According to DFT (PBEsol), the band of the Si-O stretch of OH bonded to Si (mixed with the motion of the slab's own bonds; bend of OH bonded to Si; 7 modes per cell) at the reacting site before the step Hf-O-H* + ZrCl4 → Hf-O-ZrCl3* + HCl (earlier: HfCl4 binds at O-H and loses Cl as HCl, then H2O replaces the grafted group's Cl with OH, releasing HCl (three times)) on α-cristobalite SiO2(101) surface with 4.9 single silanol groups per nm² (in-plane cell area of 1.6 nm²) (remark: not checked against measurements; rough, from few k-points) has an infrared band strength per cell, summed over the two in-plane axes of 670 km/mol. At the DFT (r2SCAN) level, an O atom (bonded to 2 In and 1 Ga; 3.86 Å from the defect) at an O vacancy (charge +2; the missing O was bonded to 3 In and 1 Ga; nearest metals In at 2.1 Å, In at 2.2 Å, In at 2.6 Å, Ga at 2.6 Å and In at 3.6 Å) in amorphous InGaO_x (In/Ga = 3/1) (remark: such values missed their lab check; a learned potential made the glass) shows a ¹⁷O quadrupolar coupling constant C_Q of 5.18 MHz and an asymmetry ηQ of the quadrupole coupling tensor of 0.69. According to r²SCAN+rVV10, P42/nmc tetragonal HfO2:(Sc,H), Sc on 6.25% of cation sites, H on 3.12% of anion sites (relaxed lattice parameters and positions (zero stress), one Hf30Sc2O62H2 SQS, no configurational averaging) (remark: this method missed its lab check) has a ΔE relative to the polar Pca2_1 phase of 70.0 meV per formula unit. At the DFT (r2SCAN) level, an O atom (bonded to 1 In and 2 Ga; 3.25 Å from the defect) at interstitial H (charge +1; as a hydroxyl; nearest metals Ga at 2.4 Å, Ga at 2.6 Å, Ga at 2.7 Å, In at 2.8 Å and In at 2.9 Å) in amorphous In-Ga oxide (In:Ga = 1:5) (remark: such values missed their lab check; a learned potential made the glass) shows a ¹⁷O quadrupolar coupling constant C_Q of 5.05 MHz and an asymmetry ηQ of the quadrupole coupling tensor of 0.79. According to DFT (r2SCAN), an O atom (bonded to 2 Ga and 2 Zn; 3.87 Å from the defect) at interstitial H (charge +1; as a hydroxyl; nearest metals Zn at 2.4 Å, Ga at 2.4 Å, Zn at 2.4 Å, Ga at 2.6 Å and Zn at 3.0 Å) in amorphous GaZnO_x (Ga/Zn = 1/1) (remark: not checked against measurements; a learned potential made the glass; without the cell's charged background, about 0.2 eV higher per unit of positive charge; with the core hole its sign may differ) has an initial-state O 1s core-level binding energy shift relative to the O average in the defect-free film of 0.32 eV and an O 1s binding energy shift without final-state effects, relative to the same atom in the absence of the defect of 0.17 eV. According to hybrid DFT (HSE06), a Ni substitutional on Sn in Zn2SnO4 (No. 91) (remark: the carriers may be the host's own; a charge may not be stable; this method missed its lab check) has a most positive thermodynamically stable charge state of 2 e. At the DFT (r2SCAN) level, an O atom (bonded to 2 Ga and 1 Zn; 1.97 Å from the defect) at an O vacancy (charge +2; the missing O was bonded to 1 Ga and 2 Zn; nearest metals Zn at 2.3 Å, Zn at 2.4 Å, Zn at 2.9 Å, Ga at 3.0 Å and Ga at 3.1 Å) in amorphous 1:3:6 indium-gallium-zinc oxide (remark: such values missed their lab check; a learned potential made the glass; includes a lasting rearrangement of the glass) shows a ¹⁷O quadrupolar coupling constant C_Q of 3.94 MHz and an asymmetry ηQ of the quadrupole coupling tensor of 0.84. According to rev-vdW-DF2, the reaction SiH3CH3* → SiH2CH3* + H* on Ni/Si-terminated NiSi(111) precovered with 6.9 Cl per nm² (1.16 nm² cell) (remark: this method missed its lab check on clean surfaces' barriers; the saddle has no imaginary mode on a rigid slab; the surface itself rearranges) has an Ea from the adsorbed reactant of 0.36 eV. According to rev-vdW-DF2, an ordered monolayer of the phosphonic acid C18H39O3P (R-PO(OH)2 → RPO3H* + ½ H2, R = octadecyl) on clean Cu(110) (3.72 molecules/nm², 1 per cell) (remark: this kind of calculation missed its lab check) has a ML thickness (top atom of uncoated substrate to top atom of film, leaving out H) of 17.9 Å. According to LAK on r²SCAN geometries, a Zn atom (bonded to 4 O; 3.21 Å from the defect) at an O vacancy holding one H (charge -1; as H on metal; the missing O was bonded to 4 Zn; nearest metals Zn at 1.7 Å, Zn at 1.8 Å, Zn at 1.9 Å, Zn at 2.1 Å and Zn at 3.2 Å) in amorphous InZnO_x (In/Zn = 1/5) (remark: such values missed their lab check; a learned potential made the glass; it may ionize in a larger cell; metals trap two of the electrons, and in HSE06 such forms are almost never as stable as charge +1) has a ⁶⁷Zn NQCC (C_Q) of 30.5 MHz. According to HSE06-D3(BJ)//r²SCAN+rVV10, the etch step *Ga + *OH + HCl(g) → *Ga-Cl + H2O(g) (HCl turning OH into H2O; once the site has reacted with 1 HCl) on pristine β-Ga2O3(010) (simulation cell of 1.37 nm²) (remark: not checked against measurements; a barrierless path may exist; the surface is metastable, as it has a lower form) has an Ea (from the adsorbed state) of 0.20 eV, a transition-state energy relative to the separated reactants of -0.09 eV and a backward barrier from the surface-bound products of 1.30 eV. According to hybrid DFT (HSE06), Si on Se's site in free-standing monolayer GaSe (remark: not checked against measurements) has a formation energy when neutral (from diamond-structure Si and solid Se) of 2.96 eV. According to RPBE on rescaled rev-vdW-DF2 geometries, H in place of one Sc atom 2.6 Å below the Sc-terminated ScSi(010) surface (axes c < a < b, H sits at the side of the vacancy, whose formation is included) (remark: the same calculation in rev-vdW-DF2 missed its lab check on pure metals; run without spin, though it may be magnetic) has an E_f(H_Sc) with μ_H = ½ E(H2, g) and μ_Sc from bulk Sc of 2.92 eV and an energy change on moving the impurity to this site from an equivalent site 4.8 Å below the surface of -0.13 eV. At the LAK on r²SCAN geometries level, a Zn atom (bonded to 4 O; 3.79 Å from the defect) at two interstitial H from a split H2 (charge 0; as one H on metal and a hydroxyl; the metals nearest to either H are In at 1.9 Å, Zn at 2.4 Å, Zn at 2.4 Å, Zn at 2.5 Å and Zn at 2.5 Å) in amorphous 2:1:2 indium-gallium-zinc oxide (remark: such values missed their lab check; a learned potential made the glass; the sign means little, as η is near 1) shows a ⁶⁷Zn NQCC (C_Q) of -9.7 MHz. At the r²SCAN+rVV10 level, the reaction Si-O + HCl → Si-Cl + H-O of one molecule with one Si-O bond in BPSG oxide with atomic ratios B/Si = 3/14 and P/Si = 2/14 (simulation cell Si28B6P4O75) (for one 1.61 Å Si–O bond chosen for its low-energy transition state, attacked Si coordinated by 4 O, leaving O by 2 Si, Si–O–Si angle 140°) (remark: the glass is a bond-switching model; the attacked bond doesn't fully break) shows a ZPE correction to ΔE_rxn (relative to the separated gas molecule and glass) of 0.07 eV. According to r²SCAN+rVV10//rev-vdW-DF2, the elementary step *PtF6 + *Si(CH3)3 → *PtF5 + *SiF(CH3)3 on the Pt(111) surface (remark: the same calculation in rev-vdW-DF2 missed its lab check; the saddle is only one stage's, and another may be higher; a lower minimum lies just before the saddle; DFT didn't follow the whole path) has an activation energy Ea (reference: reactants adsorbed separately) of 0.70 eV. According to PBEsol on r²SCAN geometries, Y diffusing by the vacancy mechanism in Ti2N (No. 136) (substitutional on the Ti site, paired with V_Ti) (remark: the same calculation in r2SCAN missed its lab check) has an Ea for diffusion at constant cv of 2.06 eV. According to hybrid DFT (HSE06), Au on Si's site next to Se on Si's site in diamond cubic Si (Fd-3m) (charge +2, spin 1/2, about Cs symmetry, nucleus: Si with 4 Si at 2.35 to 2.36 Å, 3.76 Å from the atom with the most spin, mean of 2 alike) (remark: the isotropic part lacks core polarization) has an A_iso(²⁹Si) of -16.3 MHz and a ²⁹Si anisotropic HFCC A_aniso (A∥ = A_iso + 2A_aniso) of -4.83 MHz. According to PBEsol on r²SCAN geometries, Zn on Pd's site in amorphous Pd80Si20 (mean over sites) (remark: not checked against measurements; a learned potential made the glass; some hops end in hardly any well; only 2 sites gave a value; sites were chosen for an easy hop of the host's atom) has an activation barrier for a jump into an adjacent vacant Pd site of 0.19 eV. According to r²SCAN molecular dynamics, the recoil ejection of O from the surface of bare anatase TiO2(101) (one trajectory, outermost O atom with 2 O-Ti bonds to the surface given 9.531 eV at 25° from the outward surface normal, random unshadowed azimuth, cell area 1.16 nm², T = 0 K) has a maximum force opposing ejection of the O atom of 6.15 eV/Å, a height of the O atom above its initial position when the force peaks of 0.64 Å, an angle between the flight direction and the surface normal as the O comes clear of 39 degrees, a lateral translational energy of O upon detachment from the surface of 0.34 eV, a slab KE as O clears the surface of 0.59 eV and a Δr_max of the slab atoms as the ejected O comes clear of 0.44 Å. According to HSE06 on r²SCAN geometries, an O atom (bonded to 1 In, 1 Ga and 2 Zn; to 1 In, 1 Ga and 1 Zn without the defect; 3.82 Å from the defect) at interstitial H (charge -1; as a hydroxyl; nearest metals Ga at 2.4 Å, In at 2.7 Å, Ga at 3.0 Å, Ga at 3.3 Å and Ga at 3.4 Å) in amorphous 1:4:1 indium-gallium-zinc oxide (remark: such values missed their lab check; a learned potential made the glass; metals trap two of the electrons, and in HSE06 such forms are almost never as stable as charge +1; includes a lasting rearrangement of the glass; the sign means little, as η is near 1) has a ¹⁷O quadrupolar coupling constant C_Q of -1.60 MHz. According to r²SCAN+rVV10//rev-vdW-DF2, cleavage of AlClI3* into AlI3* + Cl* on a D0₂₃ ZrAl3(110) slab terminated by Al (remark: the same calculation in rev-vdW-DF2 missed its lab check; an earlier saddle may be higher) has an Ea from the adsorbed reactant of 0.79 eV. At the r²SCAN ΔSCF level, the B-S pair (B_C–S_C) in 4H-SiC (4H polytype, charge -1, on the C site with 4 Si at 1.88 to 1.90 Å and the C site with 4 Si at 1.89 Å, atom: Si with 2 C at 1.85 to 1.86 Å, 1 B at 1.87 Å and 1 S at 2.18 Å, 1.9 Å from the defect) (remark: such values missed their lab check; the frozen core may make Si's shifts 10 to 20% too large) shows a Si 2p BE shift referenced to the same crystallographic site in the pristine host of -0.59 eV, a Si 2p core-level shift with respect to the site-averaged pristine bulk value of -0.57 eV, an initial-state component of the silicon 2p XPS chemical shift, referenced to the same crystallographic site in the defect-free host of -0.49 eV and a final-state contribution to the Si 2p core-level shift relative to the same site in the perfect crystal of -0.10 eV. According to r²SCAN + a Boltzmann size-effect model, Lu2Ni2Al (No. 71) (J ⟂ [100] within the (001) surface plane, single crystal, Fuchs-Sondheimer-type diffuse surfaces with p = 0) (remark: not checked against measurements; its bulk resistivity comes from a calculation that missed its lab check) has a ρ_film (5 nm, 295 K) of 71.5 micro-ohm cm, a ρ_film (10 nm, 295 K) of 57.8 micro-ohm cm and a ρ_film (20 nm, 295 K) of 50.6 micro-ohm cm.